Computed values

K3Pt4Sn4 (No. 217) by DFT-r2SCAN => total magnetic moment per atom 0.0 μ_B/atom
NaTl2Cd(PO4)3 (No. 15) by r²SCAN+rVV10 => total magnetic moment per atom 0.0 μ_B/atom